Calculated properties

Al$_{x}$Ga$_{1-x}$N (x = 0.375)–Al$_{x}$Ga$_{1-x}$N (x = 0.5) heterointerface on AlN(0001); HSE06+SOC; electron barrier from the first layer into the second: 0.194 eV; calculated first layer's gap: 4.133 eV; calculated second layer's gap: 4.367 eV
In0.75Ga0.25As0.5Sb0.5/Al0.8125Ga0.1875Sb on InAs(001); HSE06+SOC; electron barrier from the first layer into the second: 1.016 eV; hole barrier from the first layer into the second: 0.163 eV; calculated first layer's gap: 0.156 eV; calculated second layer's gap: 1.335 eV
Cd$_{0.25}$Mg$_{0.75}$S$_{0.3125}$Se$_{0.6875}$–In$_{0.375}$Ga$_{0.625}$As$_{0.8125}$Sb$_{0.1875}$ heterointerface on InP(110); HSE06+SOC (remark: this method failed a lab check: barrier for electrons); electron barrier from the first layer into the second: -0.604 eV
In$_{x}$Ga$_{1-x}$P (x = 0.0625)–In$_{x}$Al$_{1-x}$P (x = 0.875) heterointerface on GaAs(110); HSE06+SOC; electron barrier from the first layer into the second: -0.082 eV; hole barrier from the first layer into the second: -0.025 eV; calculated first layer's gap: 1.797 eV; calculated second layer's gap: 1.690 eV
CdS–GaAs$_{1-x}$Sb$_{x}$ (x = 0.375) heterointerface on GaAs$_{0.625}$Sb$_{0.375}$(110); HSE06+SOC (remark: this method failed a lab check: barrier for electrons); electron barrier from the first layer into the second: 0.386 eV
Al$_{x}$Ga$_{1-x}$N (x = 0.9375)–In$_{0.125}$Al$_{0.625}$Ga$_{0.25}$N heterointerface on AlN(10−10); HSE06+SOC; electron barrier from the first layer into the second: -0.920 eV; calculated first layer's gap: 5.458 eV; calculated second layer's gap: 3.983 eV
In$_{x}$Al$_{1-x}$Sb (x = 0.1875)–AlSb heterointerface on GaSb(001); HSE06+SOC; electron barrier from the first layer into the second: 0.007 eV; hole barrier from the first layer into the second: 0.141 eV; calculated first layer's gap: 1.307 eV; calculated second layer's gap: 1.456 eV
In$_{0.375}$Al$_{0.4375}$Ga$_{0.1875}$As–AlAs$_{1-x}$Sb$_{x}$ (x = 0.25) heterointerface on InP(001); HSE06+SOC; electron barrier from the first layer into the second: 0.250 eV; hole barrier from the first layer into the second: -0.026 eV; calculated first layer's gap: 1.276 eV; calculated second layer's gap: 1.500 eV
GaSb/In0.75Ga0.25As on InAs(001); HSE06+SOC; electron barrier from the first layer into the second: -0.894 eV; hole barrier from the first layer into the second: 0.509 eV; calculated first layer's gap: 0.610 eV; calculated second layer's gap: 0.226 eV
Sr$_{0.5}$Pb$_{0.5}$Zr$_{0.75}$Sn$_{0.25}$O$_{3}$–Ba$_{x}$Sr$_{1-x}$ZrO$_{3}$ (x = 0.5) heterointerface on Sr$_{0.5}$Pb$_{0.5}$Zr$_{0.75}$Sn$_{0.25}$O$_{3}$(001); a dielectric-dependent hybrid+SOC (remark: this method failed a lab check: barrier for electrons); electron barrier from the first layer into the second: -0.030 eV
MgS$_{0.4375}$Se$_{0.5}$Te$_{0.0625}$–Zn$_{x}$Cd$_{1-x}$S (x = 0.0625) heterointerface on Zn$_{0.0625}$Cd$_{0.9375}$S(001); HSE06+SOC; electron barrier from the first layer into the second: -1.222 eV; hole barrier from the first layer into the second: 0.016 eV; calculated first layer's gap: 3.355 eV; calculated second layer's gap: 2.148 eV
In$_{x}$Al$_{1-x}$As (x = 0.3125)–Al$_{x}$Ga$_{1-x}$As (x = 0.3125) heterointerface on AlAs(001); HSE06+SOC; electron barrier from the first layer into the second: 0.010 eV; hole barrier from the first layer into the second: -0.095 eV; calculated first layer's gap: 1.776 eV; calculated second layer's gap: 1.691 eV
Al$_{x}$Ga$_{1-x}$Sb (x = 0.25)–InAs$_{1-x}$Sb$_{x}$ (x = 0.0625) heterointerface on GaSb(001); HSE06+SOC; electron barrier from the first layer into the second: -1.083 eV; hole barrier from the first layer into the second: 0.411 eV; calculated first layer's gap: 0.880 eV; calculated second layer's gap: 0.208 eV
LaSc0.25In0.75O3/BaSn0.5Ge0.5O3 on LaSc0.25In0.75O3(001); a dielectric-dependent hybrid+SOC (remark: this method failed a lab check: barrier for electrons); electron barrier from the first layer into the second: -4.023 eV
AlP$_{1-x}$Sb$_{x}$ (x = 0.8125)–GaSb heterointerface on GaSb(001); HSE06+SOC; electron barrier from the first layer into the second: -0.184 eV; hole barrier from the first layer into the second: -0.534 eV; calculated first layer's gap: 1.307 eV; calculated second layer's gap: 0.589 eV
β-AlGaO3/β-Al1.5In0.25Ga0.25O3 on β-Ga2O3(001); a dielectric-dependent hybrid+SOC; electron barrier from the first layer into the second: -0.008 eV; calculated first layer's gap: 6.044 eV; calculated second layer's gap: 6.210 eV